| crystal | space group | case | theory | remark | result |
|---|---|---|---|---|---|
| orthorhombic dichromium boride | - | isolated S solute atom | DFT (r2SCAN) | it replaces B | ΔH_sol at saturation 2.19 eV; misfit volume ΔV 3.8 Å³ per solute atom |
| titanium pyroarsenate | C2/c | vanadium substituting for Ti | r²SCAN with HSE06 band edges | - | spectral width of the emission at T = 300 K (e⁻ capture, initial q = +1) 0.65 eV |
| SmCuSi | P63/mmc | (10-12) surface, ending in CuSi over 2 Sm | DFT (r2SCAN) | - | workfunction 3.64 eV |
| gallium antimonide | - | interstitial Li (Li_{i}) diffusion, zinc-blende, singly positive | DFT (r2SCAN) | - | 3D migration barrier 0.40 eV |
| ordered Ga0.75Al0.25P | P-43m | - | DFT (r2SCAN) | - | formation energy -0.58 eV per atom |
| CoxRu1−xGa (x = 0.5) | Pm-3m | random mixed crystal | DFT (r2SCAN) | - | mean abs. μ_spin in Co spheres 0.69 μ_B |
| In7AlAs8 | F-43m | Ce on In's site, site 4a at 0 0 0 | r²SCAN+rVV10 with HSE06 band edges | - | zero-phonon line for electron capture in charge state +1 0.52 eV; Franck-Condon shift d_FC for capture of an electron by a center of charge +1 0.19 eV; avg. phonon energy (e⁻ capture at q = +1) 13 meV; lower bound to the Huang-Rhys S factor for electron capture at a centre in charge state +1 14.5; classical electron capture barrier ΔE_b (initial charge +1) 0.14 eV; photoluminescence peak energy for radiative recombination of a conduction-band electron with the defect in charge state +1 0.33 eV |
| 4H-SiC | P63mc | Cl on C's site next to N on C's site | hybrid DFT (HSE06) | - | transition level ε(3+/2+) measured from the VBM 1.38 eV; transition level ε(3+/2+) measured down from the CBM 1.76 eV; transition level ε(2+/+) measured from the VBM 2.31 eV; transition level ε(2+/+) measured down from the CBM 0.83 eV; transition level ε(+/0) measured from the VBM 2.56 eV; donor ionization energy (+/0) 0.58 eV |
| EuCuAs | P63/mmc | (10-12)-oriented surface, terminated by CuAs over 2 Eu | DFT (r2SCAN) | - | perpendicular relaxation of the outermost copper atoms away from the slab's central plane -0.24 Å; perpendicular relaxation of the outermost arsenic atoms away from the slab's central plane -0.14 Å |
| Sr2Ag2Sn | C2/c | (110)-oriented surface, terminated by Ag over Sr | DFT (r2SCAN) | - | workfunction 3.32 eV |
| chalcopyrite cadmium germanium arsenide | - | Ge self-interstitial | r²SCAN+rVV10 with HSE06 band edges | further charges may be stable | transition level ε(2+/+) measured from the VBM 0.51 eV; transition level ε(2+/+) measured down from the CBM 0.01 eV; transition level ε(+/0) measured from the VBM 0.52 eV; donor ionization energy (+/0) 0.00 eV |
| ordered Sc2ZnIn0.5Ga0.5 | R-3m | (0001)-oriented surface, terminated by half a layer of In over Sc | DFT (r2SCAN) | - | average surface stress (f_xx + f_yy)/2 (positive in tension) 1.8 N/m |
| iridium disulfide | Pnma | P substituting for S, on the 4c site with fractional coordinates (0.26, 0.25, 0.68) | r²SCAN with HSE06 band edges | - | acceptor ionization energy (0/−) 0.05 eV; transition level ε(0/−) measured down from the CBM 1.08 eV |
| ordered PbZr0.2Ti0.8O3 | Cmm2 | Zr vacancy, at the chemical potential limit most favorable to the defect | r²SCAN with HSE06 band edges | further charges may be stable | formation energy in the -2 charge state with the Fermi level at the valence band maximum 6.31 eV; formation energy in the -4 charge state with the Fermi level at the valence band maximum 6.90 eV |
| ZrCuSiAs-type LaMnAsO | P4/nmm | (102)-oriented surface, terminated by MnO over As, from the bulk band edges | hybrid DFT (HSE06) | - | ionization energy 4.15 eV |
| Sr2GeSe4 | Ama2 | Ni on Ge's site, in the growth that favours it most | r²SCAN+rVV10 with HSE06 band edges | - | formation energy with the Fermi level at midgap 1.79 eV |
| YBO2Se | Cmc21 | (100)-oriented surface, terminated by YBO2Se over YBO2Se | DFT (r2SCAN) | - | calculated surface electronic gap 2.77 eV |
| Cu2SiSeS2 | Imm2 | - | r²SCAN with HSE06 band edges | - | p-type limit of E_F − E_V -0.67 eV; n-type doping limit (E_CBM − E_F) 0.38 eV |
| double perovskite La2MgGeO6 | - | Ge vacancy, at the chemical potential limit most favorable to the defect | r²SCAN with HSE06 band edges | further charges may be stable | formation energy in the +4 charge state with the Fermi level at the valence band maximum 1.98 eV; formation energy in the +3 charge state with the Fermi level at the valence band maximum 2.64 eV; formation energy in the +2 charge state with the Fermi level at the valence band maximum 3.74 eV; formation energy in the 0 charge state with the Fermi level at the valence band maximum 6.47 eV; formation energy in the -2 charge state with the Fermi level at the valence band maximum 9.63 eV; formation energy in the -3 charge state with the Fermi level at the valence band maximum 11.29 eV |
| SrVHTeO6 | P21/c | (100)-oriented surface, terminated by SrHO over O | DFT (r2SCAN) | - | E_surf 0.47 J/m^2 |
| steedeite (NaMn2H2Si3BO11) | - | (01-1)-oriented surface, terminated by O over H (out of HO), O, H, O (out of HO) and SiO | r²SCAN+U | - | E − E_VBM of occupied surface states 0.17 eV; empty surface state depth below E_C 0.56 eV; average surface stress (f_xx + f_yy)/2 (positive in tension) 0.5 N/m |
| Ta6MoIr | I4/mmm | (101)-oriented surface, terminated by Ta over Ta and Mo and, on the other side, terminated by Ta over Ir | DFT (r2SCAN) | - | average surface energy 3.10 J/m^2; mean direction-averaged surface stress (tensile positive) 2.5 N/m |
| MnP-type platinum silicide | - | dilute B substituting for Si | DFT (r2SCAN) | with a chemical potential of -0.44 eV for the replaced atom | enthalpy of dissolution of the solute from its elemental form 0.90 eV |
| Sr2Sb2O5 | Pnma | (100)-oriented surface, terminated by O over 2 Sb | DFT (r2SCAN) | - | average surface stress (f_xx + f_yy)/2 (positive in tension) 0.3 N/m |